Within r2SCAN, O_i in amorphous InGaZnO₄ with a low mass density of 5.53 g/cm³ (site relaxing to an O–O peroxide dimer in the 0 charge state, with neighbors Ga at 1.87 Å and Zn at 1.95 Å on one end, two Zn at 1.96 and 2.19 Å on the other) (remark: a learned potential made the glass; not checked against measurements, and a related check on crystals missed; a single hole may be bound too weakly; one site in one model; includes a lasting rearrangement of the glass) is found to have a correlation energy U including structural relaxation of 0.49 eV.